Compound  Space group  System  Functional  Wavenumber below which vibrational modes carry 50% of the heat current [cm^-1]  Wavenumber below which vibrational modes carry 90% of the heat current [cm^-1]
Sr3LaRhO6  R-3c  at 300 K  DFT (r2SCAN)  61  186